Simulation summary

The point defect Pb_Bi in BiYSe3 (space group P21/m, monoclinic) (in the growth that favours it most) was studied in r2SCAN+rVV10 with HSE06 band edges, where its formation energy with Fermi level in mid gap equals 0.14 eV.
Within r2SCAN+rVV10 with HSE06 band edges, the point defect Ti_V in alpha-V2O5 is found to have a transition level above valence band (+2/+1) of 1.27 eV, a transition level below conduction band (+2/+1) of 1.99 eV, a transition level above valence band (+1/-1) of 1.51 eV and a transition level below conduction band (+1/-1) of 1.75 eV.
The point defect Li_Be in BeCdS2 (space group Pna21, orthorhombic) was studied in r2SCAN with HSE06 band edges, where its unpaired electrons (charge +1) equals 0.00, its unpaired electrons (charge 0) equals 1 and its unpaired electrons (charge -1) equals 0.00.
Within DFT-r2SCAN, the (100) surface of Sr7GeN6 (space group Pbcn) (ending in Sr over Sr and N) is found to have a surface energy of 0.9 J/m².
the TiBa3S5 (100) surface (space group I4/mcm, tetragonal) (top layer Ba, then 2 S, from the bulk band edges) was studied in r2SCAN+rVV10, where its electron affinity equals 2.8 eV.
Within DFT-HSE06, Pt vacancy in Sr3MgPtO6 (space group R-3c) is found to have a transition level above valence band (0/-2) of 1.23 eV, a transition level below conduction band (0/-2) of 3.26 eV, a transition level above valence band (-2/-4) of 1.65 eV and a transition level below conduction band (-2/-4) of 2.84 eV.
the CrBaF5 (110) surface (space group P212121, orthorhombic) (top layer a half layer of F, then a half layer of F and F) was studied in r2SCAN+U, where its filled surface states above valence top equals 0.72 eV, its empty surface states below conduction bottom equals 1.20 eV and its tensile surface stress averaged over directions equals 0.6 N/m.
the PbGaO4B (101) surface (space group Pnma, orthorhombic) (top layer O, then B, Pb, 2 O, Pb and O, from the bulk band edges) was studied in DFT-r2SCAN, where its ionization potential equals 7.0 eV.
Within r2SCAN with HSE06 band edges, the point defect Mg_Cu in HgCu2SiSe4 (space group Pmn21, orthorhombic) is found to have a transition level above valence band (+1/0) of 1.04 eV and a transition level below conduction band (+1/0) of 0.01 eV.
Within DD-RSH-CAM, interstitial H in MgGa4O7 (space group C2/c) is found to have a transition level above valence band (+1/-1) of 5.95 eV and a transition level below conduction band (+1/-1) of 0.54 eV.
the Ca3IrC3N3 (10-10) surface (space group P63/m, hexagonal) (top layer N, then Ca, from the bulk band edges) was studied in DFT-HSE06, where its ionization potential equals 3.5 eV.
Within DFT-r2SCAN, the Ru2Ca3O7 (100) surface (space group P2/c, monoclinic) (top layer O, then Ca) is found to have an outer atoms move out from slab middle (O) of -0.04 Å.
Within r2SCAN with HSE06 band edges, the point defect N_O in TiSrO3 (space group R-3c, rhombohedral) (in the growth that favours it most) (remark: further charges may be stable; By its imaginary polar vibration the perfect crystal would distort at 0 K, and these numbers are for the undistorted form) is found to have a formation energy with Fermi level at valence band top (charge +3) of -2.02 eV, a formation energy with Fermi level at valence band top (charge +2) of -0.89 eV, a formation energy with Fermi level at valence band top (charge +1) of 0.84 eV, a formation energy with Fermi level at valence band top (charge 0) of 2.15 eV and a formation energy with Fermi level at valence band top (charge -1) of 3.56 eV.
Within r2SCAN+rVV10, the (110) surface of Sr2Bi3 (space group Pnna) (ending in Bi over Bi and Bi) is found to have a tensile surface stress averaged over directions of 0.5 N/m.
The point defect Mo_V in V2Te2O9 (space group P21/c, monoclinic) (site 4e at -0.0 0.25 0.04) was studied in r2SCAN with HSE06 band edges (remark: further charges may be stable), where its transition level above valence band (+1/0) equals 2.38 eV and its transition level below conduction band (+1/0) equals 0.85 eV.
Within DFT-HSE06, the Va_Ge–B_Si pair in zinc-blende Si0.5Ge0.5 (an ordered alloy) (remark: B_Si–v_Ge(-1) can rearrange into a lower defect; another spin is within 0.1 eV) is found to have a net spin moment (charge -1) of 0 μB.
the ordered BaZr0.5Ti0.5O3 (210) surface (space group Fm-3m, cubic) (top layer a half layer of Ba2O2, then ZrTiO4, from the bulk band edges) was studied in DFT-r2SCAN, where its ionization potential equals 5.2 eV.
Within r2SCAN with HSE06 band edges, the point defect Va_B in alpha-Li3BO3 is found to have a unpaired electrons (charge +2) of 1, a unpaired electrons (charge +1) of 0.00, a unpaired electrons (charge 0) of 1, a unpaired electrons (charge -1) of 0.00, a unpaired electrons (charge -2) of 1 and a unpaired electrons (charge -3) of 0.00.
the BiSb7Te12 (001) surface (space group C2/m, monoclinic) (top layer 8 Te, then BiSb7, from the bulk band edges) was studied in r2SCAN+rVV10, where its electron affinity equals 4.4 eV.
The point defect Va_C in RbC4N5 (space group P21/c, monoclinic) (site 4e at 0.45 0.74 0.65, in equilibrium with the phases into which the crystal would decompose) was studied in r2SCAN with HSE06 band edges, where its formation energy with Fermi level in mid gap equals 1.75 eV.
the Ir2CeSi (001) surface (space group I41/amd, tetragonal) (top layer Ir, then Ce) was studied in DFT-r2SCAN, where its surface energy equals 1.6 J/m².
Within DFT-r2SCAN, the Cr2BiAgO8 (112) surface (space group I-4, tetragonal) (top layer O, then O and O, from the bulk band edges) is found to have an electron affinity of 5.6 eV.
Within r2SCAN+rVV10 with HSE06 band edges, the point defect Va_Br in ordered Cs0.4Rb0.6Br (space group C2/m, monoclinic) (site 2d at 0 0.5 0.5) is found to have a zero phonon line (hole capture at charge 0) of 4.62 eV, a relaxation energy (hole capture at charge 0) of 1.05 eV, an emission peak if radiative (hole capture at charge 0) of 3.57 eV and an emission width at 300 K (hole capture at charge 0) of 0.55 eV.
Within DFT-r2SCAN, the Nb2ZnBa3O9 (01-12) surface (space group P-3m1, trigonal) (top layer a half layer of O, then BaNbO) is found to have a tensile surface stress averaged over directions of 0.9 N/m.
Within r2SCAN+rVV10, the InHgAsSe (10-11) surface (space group R3m, rhombohedral) (top layer a half layer of Se, then In and, on the other side, top layer a half layer of Se, then Hg) is found to have a mean surface energy of 0.70 J/m² and a mean tensile surface stress averaged over directions of 0.8 N/m.
Within r2SCAN+rVV10, the In2BiTe4 (101) surface (space group P4/nnc, tetragonal) (top layer a half layer of Te, then a half layer of In, a half layer of Te and Te, from the bulk band edges) is found to have an electron affinity of 4.3 eV.
The neutral point defect Va_Ga in NbGaO4 (space group P2/c, monoclinic) (Ga-rich) was studied in DFT-r2SCAN, where its unrelaxed formation energy equals 11.58 eV and its change of net moment equals 1 μB.
The point defect P_S in YRbS2 (space group R-3m, rhombohedral) was studied in DFT-HSE06 (remark: further charges may be stable), where its transition level above valence band (+3/+1) equals 0.62 eV, its transition level below conduction band (+3/+1) equals 2.64 eV, its transition level above valence band (+1/0) equals 1.09 eV, its transition level below conduction band (+1/0) equals 2.18 eV, its transition level above valence band (0/-1) equals 1.36 eV and its transition level below conduction band (0/-1) equals 1.91 eV.
The point defect Mg_Y in AlMgYSe4 (space group Imma, orthorhombic) (in the growth that favours it most) was studied in r2SCAN+rVV10 with HSE06 band edges (remark: further charges may be stable), where its formation energy with Fermi level at valence band top (charge 0) equals 0.81 eV and its formation energy with Fermi level at valence band top (charge -1) equals 1.22 eV.
the Zn2MgS3 (010) surface (space group Cmc21, orthorhombic) (top layer Zn2MgS3, then Zn2MgS3, from the bulk band edges) was studied in DFT-r2SCAN, where its ionization potential equals 6.5 eV.
the ordered Ba0.5Sr0.25Ca0.25Se (10-1) surface (space group P2/m, monoclinic) (top layer BaCaSe2, then Se, from the bulk band edges) was studied in r2SCAN+rVV10, where its electron affinity equals 2.6 eV.
The (110) surface of Sc3WO7 (space group C2221) (ending in half a plane of O over 2 O and O, from the bulk band edges) was studied in DFT-HSE06, where its electron affinity equals 4.3 eV.